First-principles data

| Crystal | Symmetry | System | Functional | Remark | Result |
|---|---|---|---|---|---|
| BeSi34B2C36 | #8 | - | r2SCAN | - | D_calc 3.20 g cm⁻³; energy relative to competing phases 56 meV/atom; cohesive energy (E_coh) 6.39 eV per atom |
| Zn8Cd7EuTe8Se8 | #160 | - | r2SCAN+rVV10 | the magnetic order is undecided | maximum local moment m_max 6.80 μB; μ_0M_s 0.00 T; FM stabilisation energy against the most favourable competing order -1 meV per magnetic atom |
| BiSn2Sr | #166 | - | r2SCAN | - | average volume per atom 31.0 Å3/atom |
| HgK2Te | #225 | - | G0W0 with spin-orbit coupling | - | calculated band gap 2.63 eV |
| Ba2BeSiO2N2 | Cmc21 | (010) surface | r2SCAN+rVV10 | - | semilocal IP 1.39 eV; depth of the conduction band minimum below the vacuum level in semilocal DFT -1.68 eV |
| AlLa3C | #74 | - | r2SCAN | - | D_calc 5.35 g cm⁻³; energy relative to competing phases 28 meV/atom; cohesive energy (E_coh) 4.89 eV per atom; density of states at the Fermi level 0.36 per eV per atom |
| Ni15Sc6Si7 | #160 | - | r2SCAN | the magnetic order is undecided | maximum local moment m_max 0.03 μB; μ_0M_s 0.02 T; spin polarization ratio at the Fermi energy (absolute value) 5 %; FM stabilisation energy against the most favourable competing order 3 meV per magnetic atom |
| L12 YAl3 | Pm-3m | - | r2SCAN | - | calculated band gap 0.00 eV |
| Au7Cu11Si2 | #1 | (01-1) face | r2SCAN | - | surface formation energy 1.25 J/m² |
| GaMgLa | #189 | - | r2SCAN | - | D_calc 5.03 g cm⁻³; energy relative to competing phases -45 meV/atom; cohesive energy (E_coh) 3.38 eV per atom; density of states at the Fermi level 0.15 per eV per atom |
| Ga5CoO9 | #147 | - | r2SCAN | - | bulk modulus B0 239 GPa |
| Sc29S35 | #148 | - | r2SCAN+rVV10 | - | D_calc 3.27 g cm⁻³; energy relative to competing phases 88 meV/atom; cohesive energy (E_coh) 5.75 eV per atom; density of states at the Fermi level 0.38 per eV per atom |
| Li3NbS4 | I-43m | - | derived from HSE06, and from the study of doping limits (r2SCAN+rVV10, against HSE06's band edges) | - | Fermi energy range ΔEF between the two doping limits 1.33 eV |
| MgZn2Be2Te5 | C2 | - | r2SCAN+rVV10 | - | D_calc 5.06 g cm⁻³; energy relative to competing phases 24 meV/atom; cohesive energy (E_coh) 3.13 eV per atom |
| MnMg28CuO32 | #123 | - | r2SCAN+U | - | average volume per atom 9.5 Å3/atom |
| Co3Au2Al4 | I4/mmm | - | r2SCAN | - | maximum local moment m_max 0.89 μB; μ_0M_s 0.10 T; spin polarization ratio at the Fermi energy (absolute value) 17 % |